Computed values

Within vdW-DF3-opt1, Ti₃Pd₅ in P4/mmm is found to have an average DOS within approximately ±0.2 eV of the Fermi level of 0.673 states/eV per atom.
Al₃GeN in Pm3̄m (at 12 GPa) was studied in HSE06, where its average DOS within approximately ±0.2 eV of the Fermi level equals 0.160 states/eV per atom.
Within r²SCAN+D3(BJ), Hf₂VS₂Se₄ in Cm (+1% biaxial strain in the (001) plane) is found to have an average DOS within approximately ±0.2 eV of the Fermi level of 0.311 states/eV per atom, a degree of spin polarisation around E_F of 71.59 %, a maximum spin magnetic moment on a single atom of 1.387 Bohr magnetons, an energy difference ΔE with respect to the unstrained lattice of 1.381 meV per atom and an avg. in-plane stress (+ = tension) of 1.110 GPa.
Within v2-sregTM, Fe₃In in Pm3̄n is found to have an average DOS within approximately ±0.2 eV of the Fermi level of 0.569 states/eV per atom, a degree of spin polarisation around E_F of -26.54 % and a maximum spin magnetic moment on a single atom of 2.573 Bohr magnetons.
Within MS-B86bl, Heusler MnFe₂Si (remark: doubtful: the run may have ended in a false, metastable or unconverged electronic or spin state) is found to have an average DOS within approximately ±0.2 eV of the Fermi level of 0.981 states/eV per atom, a mean Fermi velocity ⟨v_F⟩ of 1.337 10⁵ m/s and a maximum spin magnetic moment on a single atom of 2.631 Bohr magnetons.
Within HSE12s, CoCu5 in P2/m is found to have an average DOS within approximately ±0.2 eV of the Fermi level of 0.231 states/eV per atom, a degree of spin polarisation around E_F of -6.89 % and a maximum spin magnetic moment on a single atom of 2.021 Bohr magnetons.
Cu₅AgSe in P4/mmm was studied in PBEsol, where its average DOS within approximately ±0.2 eV of the Fermi level equals 0.389 states/eV per atom, its isotropic shear modulus μ (Hill approximation) equals 29.01 GPa, its Hill-averaged Young's modulus equals 80.67 GPa, its elastic stiffness coefficient c11 equals 142.3 GPa, its elastic stiffness coefficient c12 equals 112.9 GPa and its elastic stiffness coefficient c13 equals 107.7 GPa.
RuAu₇ in Fm3̄m was studied in r2SCAN, where its average DOS within approximately ±0.2 eV of the Fermi level equals 0.867 states/eV per atom.
VCo in Pm-3m was studied in WC, where its average DOS within approximately ±0.2 eV of the Fermi level equals 1.058 states/eV per atom, its mean Fermi velocity ⟨v_F⟩ equals 2.650 10⁵ m/s, its degree of spin polarisation around E_F equals 69.49 % and its maximum spin magnetic moment on a single atom equals 1.183 Bohr magnetons.
Within GW (G₀W₀@PBEsol), FeMo in Pm-3m is found to have an average DOS within approximately ±0.2 eV of the Fermi level of 1.097 states/eV per atom and a degree of spin polarisation around E_F of 40.17 %.
Within PBEsol, chromium ditelluride in Pnnm (-1% biaxial strain in the (001) plane) (remark: not the ground state) is found to have an average DOS within approximately ±0.2 eV of the Fermi level of 0.524 states/eV per atom, a maximum spin magnetic moment on a single atom of 2.292 Bohr magnetons, an energy difference ΔE with respect to the unstrained lattice of 2.414 meV per atom and an avg. in-plane stress (+ = tension) of -1.604 GPa.
Hf₅Mn₄Cu in P4/mmm (-1.2% uniaxial strain along [110]) was studied in HSE06, where its average DOS within approximately ±0.2 eV of the Fermi level equals 0.575 states/eV per atom, its degree of spin polarisation around E_F equals -40.80 % and its maximum spin magnetic moment on a single atom equals 3.352 Bohr magnetons.
Mo₅V₃ in Cmmm was studied in TASK, where its average DOS within approximately ±0.2 eV of the Fermi level equals 0.454 states/eV per atom.
ε-tungsten hemicarbide was studied in PBEsol, where its average DOS within approximately ±0.2 eV of the Fermi level equals 0.555 states/eV per atom.
nickel(IV) oxide in Fm3̄m was studied in r2SCAN, where its average DOS within approximately ±0.2 eV of the Fermi level equals 0.736 states/eV per atom and its mean Fermi velocity ⟨v_F⟩ equals 2.752 10⁵ m/s.
Within LDA, AlNb₃ in Immm (on the lattice of AlW3) is found to have an average DOS within approximately ±0.2 eV of the Fermi level of 1.010 states/eV per atom and a mean Fermi velocity ⟨v_F⟩ of 3.426 10⁵ m/s.
LaCuAuSn₂ in I4̄m2 was studied in vdW-DF-cx, where its average DOS within approximately ±0.2 eV of the Fermi level equals 0.286 states/eV per atom.
ScMnPd₄ in F4̄3m was studied in PBEsol, where its average DOS within approximately ±0.2 eV of the Fermi level equals 0.596 states/eV per atom, its degree of spin polarisation around E_F equals -28.17 % and its maximum spin magnetic moment on a single atom equals 4.118 Bohr magnetons.
MnIr₃Al₂ in P3̄m1 (at 20 GPa) was studied in HSE06, where its average DOS within approximately ±0.2 eV of the Fermi level equals 0.176 states/eV per atom, its degree of spin polarisation around E_F equals 45.40 % and its maximum spin magnetic moment on a single atom equals 3.953 Bohr magnetons.
Within HSE06, Pt₅CuP in P4/mmm (-1.5% biaxial strain in the (001) plane) is found to have an average DOS within approximately ±0.2 eV of the Fermi level of 0.449 states/eV per atom.
Within SG4, Ca₂Au₅Al₂ in P4/mmm (-1% biaxial strain in the (100) plane) (remark: doubtful) is found to have an average DOS within approximately ±0.2 eV of the Fermi level of 0.411 states/eV per atom.
Within PBEsol, Hf₃Zr₃PtSb₂ in P6̄2m is found to have an average DOS within approximately ±0.2 eV of the Fermi level of 0.601 states/eV per atom.
Within optB88-vdW, Ti₂Fe₃Al in P4/mmm (+3% uniaxial strain along [001], other dimensions held) is found to have an average DOS within approximately ±0.2 eV of the Fermi level of 0.937 states/eV per atom.
Ag₂InGaSe₄ in P3̄m1 was studied in PBEsol, where its average DOS within approximately ±0.2 eV of the Fermi level equals 0.088 states/eV per atom.
AlB2-type zirconium boride in P6/mmm (-1% uniaxial strain along [0001]) was studied in PBEsol, where its average DOS within approximately ±0.2 eV of the Fermi level equals 0.111 states/eV per atom, its energy difference ΔE with respect to the unstrained lattice equals 1.313 meV per atom and its uniaxial stress (tension positive) equals -4.081 GPa.
WTa₂S₄Se₂ in P6̄m2 (-4.5% biaxial strain in the (0001) plane) was studied in rSCAN, where its average DOS within approximately ±0.2 eV of the Fermi level equals 0.506 states/eV per atom.
Within PBEsol, NbMoPtAl₅ in Pmm2 is found to have an average DOS within approximately ±0.2 eV of the Fermi level of 0.430 states/eV per atom, an isotropic shear modulus μ (Hill approximation) of 89.75 GPa, a Hill-averaged Young's modulus of 226.1 GPa, a VRH Poisson's ratio of 0.260, a longitudinal sound velocity v_l (polycrystalline) of 6.239 km s⁻¹ and a transverse acoustic velocity v_T in polycrystalline form of 3.556 km s⁻¹.
Zr₂TiGe₆ in C222 was studied in r2SCAN, where its average DOS within approximately ±0.2 eV of the Fermi level equals 0.411 states/eV per atom, its isotropic shear modulus μ (Hill approximation) equals 91.82 GPa, its Hill-averaged Young's modulus equals 219.9 GPa, its VRH Poisson's ratio equals 0.197, its longitudinal sound velocity v_l (polycrystalline) equals 5.870 km s⁻¹ and its transverse acoustic velocity v_T in polycrystalline form equals 3.604 km s⁻¹.
Within PBEsol, NbTaCo3Ir in R3m is found to have an average DOS within approximately ±0.2 eV of the Fermi level of 1.488 states/eV per atom, a degree of spin polarisation around E_F of -5.74 % and a maximum spin magnetic moment on a single atom of 0.201 Bohr magnetons.
Ru₃Co₂Al₅ in R3̄m (at 6 GPa) was studied in r2SCAN, where its average DOS within approximately ±0.2 eV of the Fermi level equals 0.537 states/eV per atom.
Within LDA, VCrGaC in P3̄m1 is found to have an average DOS within approximately ±0.2 eV of the Fermi level of 0.553 states/eV per atom.
Ba₂Cu₂CoO₂Se₂ in I4/mmm was studied in MS1, where its average DOS within approximately ±0.2 eV of the Fermi level equals 0.302 states/eV per atom, its degree of spin polarisation around E_F equals -62.15 % and its maximum spin magnetic moment on a single atom equals 2.166 Bohr magnetons.